compound  space group  system  functional  remark  result
interstitial hydrogen close to the interface between pseudomorphic Al0.25Ga0.75As and GaAs(001)  -  5.7 Å into the GaAs from interface 1, bonded to 1 As + 1 Ga at charge +1, bonded to 1 Ga at charge -1, Fermi level at the VBM of GaAs, against H2 molecules  HISS  one site in one model; not checked against measurements  formation energy (q = +1) 0.65 eV; formation energy (q = 0) 2.08 eV
[Ag(C2H2N3)(H2O)](aq) + C2H2N3⁻(aq) ⇌ [Ag(C2H2N3)2]⁻(aq) + H2O  -  ligand, in any protonation state: 1,2,4-triazole  PBE0-D3(BJ)/SMD//B3LYP-D4 with 12 explicit outer waters  the same calculation in ωB97M-V/SMD missed its lab check; the method's mean absolute error on like measurements is 3.3 log units  log10 K_assoc at T = 25 °C 6.1
InGaZnO4 in the amorphous phase  -  O atom (bonded to 3 In and 1 Zn; 2.78 Å from the defect) at an O vacancy with one H 3.4 Å away (charge -1; as H on metal; the missing O was bonded to 3 In and 1 Ga; the metals nearest to the vacant site are Ga at 1.5 Å, Zn at 1.9 Å, Ga at 2.2 Å, Zn at 3.2 Å and Ga at 3.3 Å)  r²SCAN  not checked against measurements; a learned potential made the glass; metals trap two of the electrons, and in HSE06 such forms are almost never as stable as charge +1; without the cell's charged background, about 0.2 eV higher per unit of positive charge; with the core hole its sign may differ  O 1s binding energy shift in the initial-state approximation, relative to the O mean in the pristine film 0.38 eV; initial-state O 1s core-level binding energy shift relative to the same atom in the defect-free structure 0.26 eV
a-InGaO (In:Ga = 2:1)  -  O atom (bonded to 3 In and 1 Ga; 2.36 Å from the defect) at an O vacancy holding two H (charge 0; as two H on metals; the missing O was bonded to 2 In and 2 Ga; nearest metals In at 1.9 Å, Ga at 2.1 Å, In at 2.1 Å, Ga at 2.9 Å and Ga at 3.4 Å)  r²SCAN  not checked against measurements; a learned potential made the glass; includes a lasting rearrangement of the glass; with the core hole its sign may differ  O 1s binding energy shift in the initial-state approximation, relative to the O mean in the pristine film 0.12 eV; initial-state O 1s core-level binding energy shift relative to the same atom in the defect-free structure 0.18 eV
gaseous CrCp(CO)(NO)  -  name: carbonyl(cyclopentadienyl)(nitrosyl)chromium  ωB97X-D3(BJ)  -  spin population (Hirshfeld) of coordinated CO 0.15; Hirshfeld spin population on the nitrosyl ligand -1.03
monoclinic (P21/c) HfO2 with Sc on 12.5% of the cation sites and compensating vacancies on 3.12% of the O sites  -  clamped to the polar phase's (001) plane at -2% biaxial strain, in its own lowest orientation, one quasi-random Hf28Sc4O62 cell  r²SCAN  not checked against measurements  ΔE vs. polar Pca21 film -41.9 meV per formula unit
NiCl2 (10-14) with one NiCl2 unit added  -  reaction Ni* + 2 Cl* + 2 THF(g) → NiCl2(THF)2(g) at the added Ni atom (originally bonded to 4 Cl), cell area 1.44 nm²  RPBE//r2SCAN+rVV10  not checked against measurements; its electronic state is in doubt  ΔE_rxn per atom removed (overall reaction) -0.30 eV
amorphous In-Ga-Zn oxide (In:Ga:Zn = 2:1:2)  -  O atom (bonded to 1 In, 1 Ga and 2 Zn; 3.26 Å from the defect) at an O vacancy holding one H (charge +1; as H on metal; the missing O was bonded to 1 Ga and 3 Zn; nearest metals Zn at 2.0 Å, Zn at 2.2 Å, Ga at 2.3 Å, Zn at 2.7 Å and Zn at 3.3 Å)  r²SCAN  not checked against measurements; a learned potential made the glass; without the cell's charged background, about 0.2 eV higher per unit of positive charge; with the core hole its sign may differ  O 1s binding energy shift in the initial-state approximation, relative to the O mean in the pristine film -0.08 eV; initial-state O 1s core-level binding energy shift relative to the same atom in the defect-free structure 0.08 eV
wurtzite AlN  P63mc  C on Al's site, charge 0, Cs symmetry, local vibrational mode: the highest of 3  HSE06 at r2SCAN's lattice  -  vibrational frequency in the harmonic approximation 1020 1/cm
ferroelectric orthorhombic HfO2  -  scandium-for-hafnium substitution, total magnetic moment 1 μB for q = 0 and 0 μB for q = -1  r²SCAN  the same atoms are lower as another defect; this method missed its lab check  E(0/1-) - E_VBM 0.09 eV; E_CBM - E(0/1-) 4.85 eV
elementary reaction cyclo[C(CH3)CH2CH2CH2CH]_ads → cyclo[C(CH3)CH2CH2CHCH]_ads + H_ads over Si-terminated ZrSi2(021) (axis setting c < a < b)  -  -  rev-vdW-DF2  -  breaking C-H bond distance at the TS 1.54 Å; transition-state imaginary-mode wavenumber with immobile slab atoms, sign dropped 735 1/cm; q_ads(TS), net Bader charge -1.03 e; ZPE correction to Ea,fwd -0.16 eV
a single Zn adatom on Al(111)  -  unreacted with the surface  r2SCAN+rVV10  this method missed its lab check  energy required to remove the adatom from the surface to vacuum as a free atom 0.95 eV